First-principles data

[DFT (PBE)] Cd₂Co₂₁B₆ in Fm3̄m: magnetic moment = 0.82 Bohr magnetons per atom
[TPSS] PrCuO2 in R-3m: magnetic moment = 0.50 Bohr magnetons per atom
[DFT (r2SCAN)] CrLiGe₃O₈ in Pc: magnetic moment = 0.23 Bohr magnetons per atom
[vdW-DF] WVS₂Se₂ in P6̄m2, on the lattice of TaWS2Se2: magnetic moment = 0.13 Bohr magnetons per atom
[DFT (r2SCAN)] MnCdTe₂ in Cm: magnetic moment = 0.00 Bohr magnetons per atom
[DFT-LDA] Ni₆Pt in C2/m, spins alternating (010) planes: magnetic moment = 0.00 Bohr magnetons per atom
[DFT (PBEsol)] BaSrRu2O6 in Imm2, +1.5% uniaxial strain along [010]: magnetic moment = 0.33 Bohr magnetons per atom
[DFT (PBE)] InFeY₂ in P6₃cm: magnetic moment = 0.25 Bohr magnetons per atom
[DFT (PBEsol)] MnVAs2 in P-3m1: magnetic moment = 0.70 Bohr magnetons per atom
[DFT (PBE)] Ni₇Ti₄Ge₆ in Im3̄m: magnetic moment = 0.12 Bohr magnetons per atom
[hybrid DFT (HSE06)] BiMn₂SrO₆ in I4mm: magnetic moment = 0.70 Bohr magnetons per atom
[DFT-LDA] gadolinium scandium oxide in P3m1: magnetic moment = 1.40 Bohr magnetons per atom